At the r²SCAN + SOC level, orthorhombic Na2NiSeS (Cmc21, No. 36) shows an electronic band gap at the r2SCAN+SOC level of 0.78 eV.
At the r²SCAN+rVV10 level, Ba2U(SH)S4 (Cmc21) shows a calculated min. direct gap of 1.06 eV and a calculated fundamental gap including spin–orbit effects of 0.81 eV.
According to r²SCAN, orthorhombic BaMg6In6 (Immm, No. 71) has a (ρλ)_max (worst transport axis) of 25.8 ×10⁻¹⁶ Ω m².
According to HSE06, trigonal Nb3SIBr6 (P3m1, No. 156) has a calculated E_gap of 1.58 eV.
At the r²SCAN+U+rVV10 level, rhombohedral HgCrBr3 (R-3, No. 148) shows an unsigned on-site spin magnetic moment (Cr, w/ SOC) of 2.93 Bohr magnetons and a total spin magnetization with SOC of 3.00 μB per formula unit.
According to r²SCAN, tetragonal K4Li2TiGe4O13 (P4nc, No. 104) has a K/μ of 1.62, a speed of longitudinal sound waves of 5.19 km/s, a transverse acoustic velocity of 3.02 km/s, an average sound velocity of 3.35 km/s, a Debye temperature of 409 K and a minimum lattice thermal conductivity κ_min of 1.1 W m-1 K-1.
At the r²SCAN level, monoclinic K2Ca3F8 (C2/m, No. 12) shows an electron effective mass m_e* along the a direction of 0.65 mₑ, an effective electron mass in the b direction of 0.65 mₑ and an electron effective mass perpendicular to the ab plane of 0.66 mₑ.
According to r²SCAN, Na2LiPdF6 (P21/c) has a Li–F nearest-neighbor distance of 1.91 Å, a Pd–F nearest-neighbor distance of 1.96 Å and a Na–F nearest-neighbor distance of 2.27 Å.